Computed values

CH₃OH on Ru(0001) in the presence of preadsorbed Cp (1.9 × 10¹⁴ cm⁻²), 1.59 nm² cell by RPBE//rev-vdW-DF2 (remark: the same calculation in rev-vdW-DF2 missed its lab check on clean surfaces; the clean surface's cell may differ in width) => ΔE_ads relative to the clean surface (positive = weaker adsorption) 0.36 eV
MoCl₅* on O-precovered Mo(110), 6.2 O nm⁻², 1.12 nm² cell by RPBE//rev-vdW-DF2 (remark: the same calculation in rev-vdW-DF2 missed its lab check on clean surfaces; the layer rearranges into a higher form than its reference, and a lower one may exist; it may split as it lands; an adsorbed state may be short-lived) => ΔE_ads relative to the clean surface (positive = weaker adsorption) 1.07 eV